Crystal	Symmetry	Functional	Remark	Activation barrier Ea for dissociating gaseous H2 on the surface, calculated with the RPBE functional [eV]	RPBE energy of the H2 dissociation transition state relative to the gas-phase molecule and clean surface [eV]	DFT-RPBE energy of side-by-side H2 dissociation products [eV]
ZrRh2SnSb2(001) slab	P-4m2, no. 115	RPBE	on (001), next to Rh	0.23	0.23	0.21
Ni2GeSi(101) slab	Pmn2_1, no. 31	RPBE	on the Ge side of (101), next to Ni	0.59	0.59	0.16